First-principles data

Formula & System & Method & Remark & Result \\
\hline
gas-phase reaction SbH2(SMe) → SbH + MeSH & - & r2SCAN-D4//PBE0-D3(BJ) & not checked against measurements & reaction enthalpy at 298 K 131.9 kJ/mol \\
the gas-phase ligand exchange MoO2Cl2 + SiH2Cl2 → MoH(O)2Cl + SiHCl3 & - & PW6B95-D3(BJ)//ωB97X-D3(BJ) & not checked against measurements & reaction enthalpy at 298 K 36.5 kJ/mol \\
the gas-phase reaction CH3C(O)OH + SiH(NH2)3 → H2 + Si(NH2)3(OC(O)(CH3)) & second reactant: a molecular model of a hydride on nitride; surface modeled: silicon nitride & ωB97M-V//ωB97X-D3(BJ) & not checked against measurements & reaction enthalpy at 298 K -110.4 kJ/mol; Gibbs energy of reaction at 100 °C and 1 bar -88.1 kJ/mol; Gibbs energy of reaction at 200 °C and 1 bar -82.0 kJ/mol; Gibbs energy of reaction at 300 °C and 1 bar -76.3 kJ/mol; Gibbs energy of reaction at 400 °C and 1 bar -70.7 kJ/mol \\
the gas-phase reaction TaBr5 + NH3 → TaBr4(NH2) + HBr & - & ωB97M-V//PBE0-D3(BJ) & not checked against measurements & reaction enthalpy at 298 K 10.2 kJ/mol; Gibbs energy of reaction at 298 K and 1 bar 9 kJ/mol; Gibbs energy of reaction at 500 K and 1 bar 7 kJ/mol; Gibbs energy of reaction at 700 K and 1 bar 4 kJ/mol \\
the gas-phase reaction Ti(NHMe)4 → TiH(NHMe)3 + HN=CH2 & - & PBE0-D3(BJ) & not checked against measurements & reaction enthalpy at 298 K 213.5 kJ/mol; reaction entropy at 298 K and 1 bar 159 J/(mol K) \\
the gas-phase oxidative addition Mo(CH2CHCH2)Cp(CO) + H2O → MoH(CH2CHCH2)Cp(OH)(CO) & - & ωB97M-V//ωB97X-D3(BJ) & this method missed its lab check on transition metals' reaction enthalpies & reaction enthalpy at 298 K -38.3 kJ/mol; Gibbs energy of reaction at 100 °C and 1 bar 23.7 kJ/mol; Gibbs energy of reaction at 200 °C and 1 bar 40.0 kJ/mol; Gibbs energy of reaction at 300 °C and 1 bar 56.1 kJ/mol; Gibbs energy of reaction at 400 °C and 1 bar 72.0 kJ/mol \\
gas-phase reaction Al(CH3)I2 → Al(CH3)I + I & - & ωB97M(2)//PBE0-D3(BJ) & not checked against measurements & reaction enthalpy at 298 K 344.4 kJ/mol \\
vapor-phase conversion of IrF₆ to Ir(N(CH₃)₂)F₅ by ligand exchange with SiH₃N(CH₃)₂ (byproduct SiH₃F) & - & ωB97M-V//ωB97X-D3(BJ) & not checked against measurements; spin-contaminated; strong spin-orbit coupling is left out & reaction enthalpy at 298 K -269.6 kJ/mol; Gibbs energy of reaction at 100 °C and 1 bar -269.7 kJ/mol; Gibbs energy of reaction at 200 °C and 1 bar -269.4 kJ/mol; Gibbs energy of reaction at 300 °C and 1 bar -269.2 kJ/mol; Gibbs energy of reaction at 400 °C and 1 bar -269.0 kJ/mol \\